Calculated properties

reaction Ru(dmbd)(CO)* → Ru(dmbd)* + CO* on Ru(10-15), dmbd: 2,3-dimethylbutadiene | rev-vdW-DF2 | breaking Ru-C bond distance at the TS 2.84 Å | abs(ν<sub>imag</sub>) at the TS, rigid slab 122 cm^-1 | q<sub>Bader</sub>(ads) at the TS -0.57 e | ΔZPE‡ (forward) -0.02 eV